Simulation summary

[RPBE//r2SCAN+rVV10] GaN(0001), with three F for every four top Ga atoms, after adsorbing 7.6 HF per nm², reaction HF(g) → HF(surface, split or whole), 1.05 nm² cell (remark: not checked against measurements; a rebuilt layer, which a real surface needn't reach; the polar slab has an unscreened field): mean differential reaction energy over the range from zero to this coverage = -0.84 eV, mean ΔE_rxn from 5.7 nm⁻² up to this coverage = -1.14 eV